We ran LAK ΔSCF on r²SCAN geometries on a Ga atom (with a share of the trapped electrons; neighbours O at 1.87, 1.88 and 2.03 Å; nearest metal In at 2.68 Å; 3.89 Å from the defect) at interstitial H (charge -1; as a hydroxyl; nearest metals Ga at 2.4 Å, Ga at 2.5 Å, Ga at 2.5 Å, Ga at 2.8 Å and In at 2.9 Å) in amorphous In-Ga-O with In:Ga = 1:1 (remark: not checked against measurements; a learned potential made the glass; it may ionize in a larger cell; metals trap two of the electrons, and in HSE06 such forms are almost never as stable as charge +1; includes a lasting rearrangement of the glass; without the cell's charged background, about 0.2 eV higher per unit of positive charge) and found that its core-electron binding energy shift ΔCEBE of Ga 2p from the Ga mean in the defect-free film is -1.29 eV.

When a Ga atom (neighbours O at 1.79, 1.89 and 1.96 Å; H at 1.61 Å; nearest metal Zn at 2.68 Å; 1.61 Å from the defect) at interstitial H (charge -1; as H on metal; nearest metals Ga at 1.6 Å, Zn at 1.7 Å, In at 2.9 Å, Zn at 3.0 Å and Zn at 3.5 Å) in amorphous-phase InGaZnO₄ is calculated with LAK ΔSCF on r²SCAN geometries (remark: not checked against measurements; a learned potential made the glass; usually not the lowest form at this charge; includes a lasting rearrangement of the glass; without the cell's charged background, about 0.2 eV higher per unit of positive charge), the core-electron binding energy shift ΔCEBE of Ga 2p from the Ga mean in the defect-free film is 0.48 eV.

When a Ga atom (neighbours O at 1.83, 1.84, 1.87 and 1.89 Å; nearest metal Ga at 2.78 Å) in amorphous In-Ga-Zn-O (In:Ga:Zn = 3:1:2) (quenched, defect-free, sample ID 6) is calculated with HSE06 ΔSCF on r²SCAN geometries (remark: not checked against measurements; a learned potential made the glass), the core-electron binding energy shift ΔCEBE of Ga 2p from the Ga mean in the defect-free film is 0.10 eV.

When a Ga atom (neighbours O at 1.86, 1.89, 1.91 and 2.04 Å; H at 1.81 Å; nearest metal In at 3.04 Å; 1.81 Å from the defect) at interstitial H (charge -1; as H on metal; nearest metals Ga at 1.8 Å, In at 2.0 Å, Zn at 2.4 Å, In at 2.5 Å and Ga at 2.8 Å) in amorphous In-Ga-Zn-O (In:Ga:Zn = 3:2:1) is calculated with LAK ΔSCF on r²SCAN geometries (remark: not checked against measurements; a learned potential made the glass; usually not the lowest form at this charge; includes a lasting rearrangement of the glass; without the cell's charged background, about 0.2 eV higher per unit of positive charge), the core-electron binding energy shift ΔCEBE of Ga 2p from the Ga mean in the defect-free film is -0.17 eV.

We ran r²SCAN ΔSCF on a H interstitial complexed with an O monovacancy in beta-gallium oxide (charge +1, on the O site with 3 Ga at 1.84 to 1.94 Å, atom: Ga with 1 H at 1.62 Å and 3 O at 1.84 to 1.86 Å, 1.6 Å from the defect) (remark: such values missed their lab check, which had only other elements; the H fills the vacancy) and found that its Ga 2p XPS chemical shift vs. the equivalent site in the defect-free crystal is 0.44 eV, its Ga 2p core-level binding energy shift relative to the average over Ga sites in the perfect crystal is 0.49 eV, its initial-state term of ΔE_B(Ga 2p) (defective minus perfect crystal, same site) is 0.66 eV and its final-state contribution to the Ga 2p core-level shift relative to the same site in the perfect crystal is -0.22 eV.

When a Ga atom (neighbours O at 1.83, 1.85 and 1.89 Å; H at 1.61 Å; nearest metal Ga at 2.98 Å; 1.61 Å from the defect) at an O vacancy holding one H (charge +1; as H on metal; the missing O was bonded to 1 In, 2 Ga and 1 Zn; nearest metals Ga at 1.8 Å, In at 2.0 Å, Ga at 2.5 Å, Zn at 2.6 Å and Ga at 3.7 Å) in amorphous In-Ga-Zn-O (In:Ga:Zn = 1:2:1) is calculated with LAK ΔSCF on r²SCAN geometries (remark: not checked against measurements; a learned potential made the glass; without the cell's charged background, about 0.2 eV higher per unit of positive charge), the core-electron binding energy shift ΔCEBE of Ga 2p from the Ga mean in the defect-free film is -0.07 eV.

We ran r²SCAN ΔSCF on HSE06 geometries on a Ga atom (bonded to 4 O at 1.82 to 1.89 Å; 4.6 Å into the β-Ga2O3 from the interface) in a stack of non-crystalline SiO₂ on the (001) plane of beta-phase Ga₂O₃ (remark: atoms' shifts narrowly missed their lab check; one small model of the interface) and found that its Ga 2p core-level shift (CLS) referenced to the mean binding energy within the β-phase Ga₂O₃ is 0.26 eV.

We ran PBEsol ΔSCF on HSE06 geometries on a Ga atom (bonded to 4 O at 1.81 to 1.92 Å; 3.4 Å into the amorphous InGaZnO4 from the interface) in a stack of amorphous InGaZnO₄ capped with amorphous Al₂O₃ (remark: atoms' shifts narrowly missed their lab check; one small model of the interface) and found that its ΔE_B(Ga 2p) referenced to the average line position inside the a-InGaZnO₄ layer is -0.13 eV, its initial-state component of the gallium 2p chemical shift from the mean peak position inside the amorphous InGaZnO₄ is -0.12 eV and its final-state (relaxation) component of the Ga 2p chemical shift referenced to the mean peak position inside the amorphous InGaZnO₄ is -0.01 eV.

We ran r²SCAN ΔSCF on a lattice vacancy complexed with substitutional Ga in silicon-I (charge +1, atom: Ga with 3 Si at 2.37 Å, part of the defect) (remark: such values missed their lab check, which had only other elements; one k-point can split like atoms by about 0.3 eV) and found that its ΔE_B(Ga 2p) relative to Ga_Si (q = -1) is 1.37 eV, its Ga 2p BE shift due to initial-state effects, relative to the Ga-on-Si defect at q = -1 is 1.30 eV and its final-state contribution to the Ga 2p core-level shift relative to Ga on the Si site in charge state -1 is 0.07 eV.

We ran LAK ΔSCF on r²SCAN geometries on a Ga atom (with a share of the trapped electrons; neighbours O at 1.84, 1.90 and 1.96 Å; nearest metal In at 2.68 Å; 4.01 Å from the defect) at interstitial H (charge -1; as a hydroxyl; nearest metals In at 2.5 Å, Ga at 2.5 Å, In at 2.6 Å, In at 2.6 Å and In at 2.9 Å) in amorphous In-Ga-O with In:Ga = 2:1 (remark: not checked against measurements; a learned potential made the glass; it may ionize in a larger cell; metals trap two of the electrons, and in HSE06 such forms are almost never as stable as charge +1; includes a lasting rearrangement of the glass; without the cell's charged background, about 0.2 eV higher per unit of positive charge) and found that its core-electron binding energy shift ΔCEBE of Ga 2p from the Ga mean in the defect-free film is -0.61 eV.

When a Ga atom (bonded to 3 O at 1.80 to 1.82 Å and 1 F at 1.88 Å; bonded to the added F; 3.3 Å into the amorphous InGaZnO4 from the interface) at an O vacancy with added F (charge +1; 2.6 Å into the amorphous InGaZnO4 from the interface) in a stack of amorphous HfO2 on amorphous InGaZnO4 is calculated with HSE06 ΔSCF (remark: atoms' shifts narrowly missed their lab check; one small model of the interface; includes a wider rearrangement of the stack), the Ga 2p core-level shift (CLS) referenced to the same atom in the defect-free cell is 0.82 eV.

We ran r²SCAN ΔSCF on a Ga atom (neighbours O at 1.84, 1.87, 1.93 and 2.15 Å; H at 1.73 Å; nearest metal Ga at 3.10 Å; 1.73 Å from the defect) at an O vacancy holding one H (charge +1; as H on metal; the missing O was bonded to 2 In and 1 Ga; nearest metals Ga at 1.7 Å, In at 2.2 Å, In at 2.3 Å, Zn at 2.7 Å and Zn at 3.5 Å) in amorphous In-Ga-Zn-O (In:Ga:Zn = 4:2:3) (remark: not checked against measurements; a learned potential made the glass; without the cell's charged background, about 0.2 eV higher per unit of positive charge) and found that its core-electron binding energy shift ΔCEBE of Ga 2p from the Ga mean in the defect-free film is 0.20 eV.

When a Ga atom (neighbours O at 1.83, 1.83, 1.84 and 1.92 Å; nearest metal In at 2.93 Å) in amorphous In-Ga-Zn oxide (In:Ga:Zn = 4:1:1) (defect-free, quenched sample 4) is calculated with LAK ΔSCF on r²SCAN geometries (remark: not checked against measurements; a learned potential made the glass), the core-electron binding energy shift ΔCEBE of Ga 2p from the Ga mean in the defect-free film is 0.16 eV.

We ran r²SCAN ΔSCF on HSE06 geometries on a Ga atom (bonded to 3 N at 1.92 to 1.98 Å; 1.8 Å from the defect's centre; 0.8 Å into the GaN from the interface at the Ga face (0001) of GaN) at an N vacancy (charge 0; spin moment 1 μB; 1.4 Å into the GaN from the interface at the Ga face (0001) of GaN) in a stack of slab of GaN with Si₃N₄-covered polar faces (remark: atoms' shifts narrowly missed their lab check; one small model of the interface; the mean of any spin-split line; includes a move of the unpaired electrons, which photoemission may not show) and found that its ΔE_B(Ga 2p) with respect to the mean E_B inside the GaN without the defect is -0.10 eV.

When a Ga atom (neighbours O at 1.78, 1.82, 1.86 and 1.88 Å; nearest metal Ga at 3.07 Å; 2.3 Å from the defect) at interstitial H (charge +1; as a hydroxyl; nearest metals Ga at 2.3 Å, Zn at 2.4 Å, Zn at 2.7 Å, Zn at 2.7 Å and Ga at 3.2 Å) in amorphous In-Ga-Zn-O (In:Ga:Zn = 1:3:2) is calculated with HSE06 ΔSCF on r²SCAN geometries (remark: not checked against measurements; a learned potential made the glass; without the cell's charged background, about 0.2 eV higher per unit of positive charge), the core-electron binding energy shift ΔCEBE of Ga 2p from the Ga mean in the defect-free film is 0.40 eV.

We ran HSE06 ΔSCF on r²SCAN geometries on the nearest metal to an H on metal at an O vacancy holding one H (charge +1) in amorphous In-Ga-Zn oxide (In:Ga:Zn = 2:3:1) (remark: not checked against measurements; a learned potential made the glass; without the cell's charged background, about 0.2 eV higher per unit of positive charge; some sites include a lasting rearrangement of the glass) and found that its Ga 2p binding energy minus its mean value in the defect-free film (averaged over 6 Ga sites) is 0.11 eV, its ΔE_B(Ga 2p) relative to the Ga average in the defect-free film (minimum of 6 Ga sites) is -0.22 eV and its XPS binding-energy shift of Ga 2p from the gallium average in the defect-free film (highest value among 6 sites where the probed atom is Ga) is 0.26 eV.

We ran PBEsol ΔSCF on HSE06 geometries on a Ga atom (bonded to 4 O at 1.83 to 1.95 Å; at the interface) in a stack of amorphous InGaZn₄O₇ capped with amorphous Al₂O₃ (remark: atoms' shifts narrowly missed their lab check; one small model of the interface) and found that its ΔE_B(Ga 2p) referenced to the average line position inside the a-InGaZn₄O₇ layer is 0.90 eV, its initial-state component of the gallium 2p chemical shift from the mean peak position inside the amorphous InGaZn₄O₇ is 0.72 eV and its final-state (relaxation) component of the Ga 2p chemical shift referenced to the mean peak position inside the amorphous InGaZn₄O₇ is 0.18 eV.

When a Ga atom (neighbours O at 1.80, 1.82, 1.85 and 2.01 Å; nearest metal Zn at 2.87 Å; 2.4 Å from the defect) at interstitial H (charge +1; as a hydroxyl; nearest metals Ga at 2.4 Å, In at 2.6 Å, In at 2.6 Å, Zn at 2.7 Å and Zn at 2.9 Å) in amorphous In-Ga-Zn oxide (In:Ga:Zn = 1:3:6) is calculated with HSE06 ΔSCF on r²SCAN geometries (remark: not checked against measurements; a learned potential made the glass; without the cell's charged background, about 0.2 eV higher per unit of positive charge), the core-electron binding energy shift ΔCEBE of Ga 2p from the Ga mean in the defect-free film is 0.02 eV.

When a Ga atom (neighbours O at 1.82, 1.83, 1.86 and 1.94 Å; nearest metal In at 2.91 Å; 2.67 Å from the defect) at interstitial H (charge +1; as a hydroxyl; nearest metals Zn at 2.4 Å, In at 2.6 Å, Ga at 2.7 Å, In at 3.1 Å and In at 3.1 Å) in amorphous In-Ga-Zn oxide (In:Ga:Zn = 3:1:1) is calculated with HSE06 ΔSCF on r²SCAN geometries (remark: not checked against measurements; a learned potential made the glass; without the cell's charged background, about 0.2 eV higher per unit of positive charge), the core-electron binding energy shift ΔCEBE of Ga 2p from the Ga mean in the defect-free film is 0.29 eV.

When a Ga atom (bonded to 5 O at 1.86 to 2.09 Å; 5.3 Å into the amorphous InGa3Zn2O8 from the interface) in a stack of amorphous InGa₃Zn₂O₈ capped with amorphous Al₂O₃ is calculated with r²SCAN ΔSCF on HSE06 geometries (remark: atoms' shifts narrowly missed their lab check; one small model of the interface), the ΔE_B(Ga 2p) referenced to the average line position inside the a-InGa₃Zn₂O₈ layer is -0.20 eV.

We ran HSE06 ΔSCF on r²SCAN geometries on substitutional F on the N site complexed with substitutional F on the N site in alpha-gallium nitride (charge +2, atom: Ga with 2 N at 1.92 to 1.93 Å, 1 F at 2.03 Å and 1 Ga at 2.45 Å, 1.6 Å from the defect) (remark: such values missed their lab check, which had only other elements) and found that its change in gallium 2p binding energy from its perfect-crystal value is 1.04 eV.

When a Ga atom (with a share of the trapped electrons; neighbours O at 1.91, 1.96 and 1.99 Å; nearest metal Ga at 2.54 Å; 1.62 Å from the defect) at an O vacancy (charge 0; the missing O was bonded to 1 In and 2 Ga; nearest metals Ga at 1.6 Å, Ga at 1.6 Å, In at 2.7 Å, Ga at 3.2 Å and Zn at 3.3 Å) in amorphous In-Ga-Zn-O (In:Ga:Zn = 2:1:2) is calculated with LAK ΔSCF on r²SCAN geometries (remark: not checked against measurements; a learned potential made the glass), the core-electron binding energy shift ΔCEBE of Ga 2p from the Ga mean in the defect-free film is 0.13 eV.

We ran HSE06 ΔSCF on r²SCAN geometries on a Ga atom (neighbours O at 1.85, 1.88, 1.91 and 2.01 Å; H at 1.63 Å; nearest metal In at 2.98 Å; 1.63 Å from the defect) at interstitial H (charge -1; as H on metal; nearest metals Ga at 1.6 Å, In at 1.9 Å, Ga at 2.7 Å, Zn at 3.1 Å and Ga at 3.2 Å) in amorphous In-Ga-Zn oxide (In:Ga:Zn = 2:2:1) (remark: not checked against measurements; a learned potential made the glass; usually not the lowest form at this charge; without the cell's charged background, about 0.2 eV higher per unit of positive charge) and found that its core-electron binding energy shift ΔCEBE of Ga 2p from the Ga mean in the defect-free film is -0.46 eV.

We ran HSE06 ΔSCF on r²SCAN geometries on a Ga atom (neighbours O at 1.80, 1.81, 1.86 and 1.94 Å; nearest metal Zn at 3.16 Å; 2.41 Å from the defect) at interstitial H (charge +1; as a hydroxyl; nearest metals Ga at 2.4 Å, Zn at 2.5 Å, Zn at 2.6 Å, Zn at 2.8 Å and Ga at 2.9 Å) in amorphous In-Ga-Zn-O (In:Ga:Zn = 1:1:2) (remark: not checked against measurements; a learned potential made the glass; without the cell's charged background, about 0.2 eV higher per unit of positive charge) and found that its core-electron binding energy shift ΔCEBE of Ga 2p from the Ga mean in the defect-free film is 0.23 eV.